{"formula": "tetragonal Fe1 Mn2 Ni1", "sg": "I-4m2, No. 119", "xc": "r2SCAN", "imaginary part of the interband dielectric function at 3 eV": 24, "imaginary part of the interband dielectric function at 5 eV": 7.1}
{"formula": "monoclinic La3 Mg2 Sn4", "sg": "C2/m, No. 12", "xc": "r2SCAN", "imaginary part of the interband dielectric function at 3 eV": 17, "imaginary part of the interband dielectric function at 5 eV": 7.2}